Calculated properties

crystal, symmetry, system, theory, remark, result
Li2RhGa, No. 216, r2SCAN structure, DFT (r2SCAN), -, "resistivity–mean free path product, constant-λ approximation 9.56 ×10⁻¹⁶ Ω m²"
HfOsSi, No. 189, -, RPBE, not checked against measurements; the phonons aren't converged; the lattice has imaginary phonons at 295 K in one or more functionals, "ρ₀λ product along a (constant mean free path approximation) 34.6 ×10⁻¹⁶ Ω m²; c-axis ρ₀λ figure of merit in the constant-mean-free-path approximation 7.07 ×10⁻¹⁶ Ω m²; (ρ₀λ)_avg, average over transport directions, constant mean free path 15.1 ×10⁻¹⁶ Ω m²"
CsCl-type LiAg, No. 221, -, hybrid DFT (HSE06), not checked against measurements, "resistivity–mean free path product, constant-λ approximation 9.59 ×10⁻¹⁶ Ω m²"
LaIr5, No. 191, r2SCAN structure, hybrid DFT (HSE06), -, ρ₀λ product along a (constant mean free path approximation) 9.30 ×10⁻¹⁶ Ω m²; c-axis ρ₀λ figure of merit in the constant-mean-free-path approximation 5.75 ×10⁻¹⁶ Ω m²; ratio λ/⟨σ⟩ of mean free path to direction-averaged conductivity (constant λ) 7.72 ×10⁻¹⁶ Ω m²
BaPtP, P213, r2SCAN structure, DFT (r2SCAN), -, "resistivity–mean free path product, constant-λ approximation 54.5 ×10⁻¹⁶ Ω m²"
Ir2Al9, No. 14, "r2SCAN structure, axes a < b < c", DFT (r2SCAN), -, ratio λ/⟨σ⟩ of mean free path to direction-averaged conductivity (constant λ) 29.7 ×10⁻¹⁶ Ω m²
HfCuGa, P63/mmc, r2SCAN structure, r2SCAN + spin-orbit coupling, the lattice has imaginary phonons at 295 K in one or more functionals, ρ₀λ product along a (constant mean free path approximation) 11.7 ×10⁻¹⁶ Ω m²; c-axis ρ₀λ figure of merit in the constant-mean-free-path approximation 9.23 ×10⁻¹⁶ Ω m²; ratio λ/⟨σ⟩ of mean free path to direction-averaged conductivity (constant λ) 10.7 ×10⁻¹⁶ Ω m²
delta-Pd2Al3, -, -, TASK, not checked against measurements, "ρ₀λ product along a (constant mean free path approximation) 13.2 ×10⁻¹⁶ Ω m²; c-axis ρ₀λ figure of merit in the constant-mean-free-path approximation 20.8 ×10⁻¹⁶ Ω m²; (ρ₀λ)_avg, average over transport directions, constant mean free path 15.0 ×10⁻¹⁶ Ω m²"
γ-titanium aluminide, No. 123, r2SCAN structure, DFT-PBEsol, -, ρ₀λ product along a (constant mean free path approximation) 8.17 ×10⁻¹⁶ Ω m²; c-axis ρ₀λ figure of merit in the constant-mean-free-path approximation 10.3 ×10⁻¹⁶ Ω m²; ratio λ/⟨σ⟩ of mean free path to direction-averaged conductivity (constant λ) 8.76 ×10⁻¹⁶ Ω m²
La5B2N6, No. 12, "r2SCAN structure, axes b < c < a", LAK, -, ratio λ/⟨σ⟩ of mean free path to direction-averaged conductivity (constant λ) 69.1 ×10⁻¹⁶ Ω m²
purple plague (AuAl2), -, r2SCAN structure, LAK, -, "resistivity–mean free path product, constant-λ approximation 10.2 ×10⁻¹⁶ Ω m²"
Lu3Ru, No. 62, "r2SCAN structure, axes c < a < b", DFT (r2SCAN), -, ρ₀λ product along a (constant mean free path approximation) 51.7 ×10⁻¹⁶ Ω m²; ρλ along the b axis at constant λ 27.7 ×10⁻¹⁶ Ω m²; c-axis ρ₀λ figure of merit in the constant-mean-free-path approximation 41.5 ×10⁻¹⁶ Ω m²; ratio λ/⟨σ⟩ of mean free path to direction-averaged conductivity (constant λ) 37.7 ×10⁻¹⁶ Ω m²
Heusler LuCu2In, Fm-3m, -, TASK, not checked against measurements, "resistivity–mean free path product, constant-λ approximation 13.9 ×10⁻¹⁶ Ω m²"
Ti3O, No. 163, r2SCAN structure, hybrid DFT (HSE06), -, ρ₀λ product along a (constant mean free path approximation) 66.8 ×10⁻¹⁶ Ω m²; c-axis ρ₀λ figure of merit in the constant-mean-free-path approximation 30.3 ×10⁻¹⁶ Ω m²; ratio λ/⟨σ⟩ of mean free path to direction-averaged conductivity (constant λ) 47.7 ×10⁻¹⁶ Ω m²
Pd3Bi2S2, No. 12, "r2SCAN structure, axes c < b < a", hybrid DFT (HSE06), -, ratio λ/⟨σ⟩ of mean free path to direction-averaged conductivity (constant λ) 24.6 ×10⁻¹⁶ Ω m²
La7Pt3, No. 186, r2SCAN structure, r2SCAN + spin-orbit coupling, -, ρ₀λ product along a (constant mean free path approximation) 46.8 ×10⁻¹⁶ Ω m²; c-axis ρ₀λ figure of merit in the constant-mean-free-path approximation 28.0 ×10⁻¹⁶ Ω m²; ratio λ/⟨σ⟩ of mean free path to direction-averaged conductivity (constant λ) 38.2 ×10⁻¹⁶ Ω m²